crystal  symmetry  system  method  remark  result
H-terminated Si(100)-(2×1) (one H per dimer atom) vs. a-SiO<sub>2</sub> (4.1 OH/nm²)  -  initial uptake of GeH4 with no inhibitor, gas-phase precursor at a pressure of 10 Pa  transition-state theory on rev-vdW-DF2//r2SCAN+rVV10 (no better than guessing on published processes)  this method missed its lab check on sticking probabilities; first steps on ideal surfaces, not a film's selectivity; one patch of a glass that a learned potential made; the reference surface relaxed to a lower form; the slab has a lower form; this approach missed its lab check on selectivity  log10 of the ratio of the uptake rate on H-terminated Si to that on SiO<sub>2</sub> at 400 °C -3.4; log10 of the ratio of the uptake rate on H-terminated Si to that on SiO<sub>2</sub> at 500 °C -2.8; log10 of the ratio of the uptake rate on H-terminated Si to that on SiO<sub>2</sub> at 600 °C -2.4
beta-Ga2O3  C2/m  Li on Ga's site, charge -2, on the Ga site with 6 O at 1.94 to 2.07 Å  r²SCAN  such values missed their lab check  mean initial-state O 1s binding energy shift of 3 atoms at 2.0 Å from the defect centre, relative to the pristine crystal -1.66 eV; O 1s binding energy shift relative to defect-free bulk in the initial-state approximation (single atom 2.1 Å from the defect centre) -1.45 eV; mean initial-state O 1s binding energy shift of 2 atoms at 2.3 Å from the defect centre, relative to the pristine crystal -1.42 eV
Ir(111) with adsorbed HCN  -  -  r2SCAN+rVV10//rev-vdW-DF2  the same calculation in rev-vdW-DF2 missed its lab check on binding energies  harmonic-oscillator adsorption free energy at 10 Pa, 200 °C -0.42 eV; harmonic-oscillator adsorption free energy at 10 Pa, 300 °C -0.16 eV; harmonic-oscillator adsorption free energy at 10 Pa, 400 °C 0.10 eV
gaseous C6F12O  -  name: perfluoro(2-methyl-3-pentanone)  PBE0-D3(BJ)//ωB97X-D3(BJ)  this method's mean absolute error is over its lab check's limit  adiabatic electron affinity 1.76 eV